Formula  Symmetry  Functional  Magnetic-ion character at the poorer band edge in DMFT, set to 0 if gapless or if a wide band determines the gap [%]
orthorhombic ordered Hf0.25Ti0.75N  Cmmm  PBEsol+DMFT at 600 K  0.00